Computed values

Langmuir–Hinshelwood step between Ir(hfac)* and H* forming Ir* and Hhfac* on Ir(111), Hhfac: hexafluoroacetylacetone (enol), hfac: hexafluoroacetylacetonate
functional: RPBE//rev-vdW-DF2
remark: this method puts whole depositions too far uphill
reaction energy relative to isolated adsorbed species, without coadsorbate interactions: 1.83 eV

the reaction AlH(CH3)2I* → AlH(CH3)2* + I* on Al/Cu-terminated θ-CuAl2(101)
functional: RPBE//rev-vdW-DF2
remark: this method puts whole depositions too far uphill; a bond is so stretched that an adsorbate may be little more than its pieces
reaction energy relative to isolated adsorbed species, without coadsorbate interactions: -0.08 eV

amorphous La2Si2O7, reaction Si-O + H2S → Si-SH + H-O of one molecule with one Si-O bond, at one 1.61 Å bond picked for a low transition state, with the attacked Si bonded to 4 O, and the leaving O to 1 Si and 2 La at angles of 99° and 109° to the bond
functional: rev-vdW-DF2 on r2SCAN+rVV10 geometries
remark: the same calculation in r2SCAN+rVV10 missed its lab check on reaction energies; a learned potential made the glass; other bonds change too; the search is unsure in glasses with a metal; the attacked bond doesn't fully break
ΔrE relative to the infinitely separated molecule and glass, negative if exoergic: 0.82 eV

*CCCHO → *CHCC + *O over Rh(100)
functional: RPBE//rev-vdW-DF2
remark: not checked against measurements
reaction energy relative to isolated adsorbed species, without coadsorbate interactions: 0.60 eV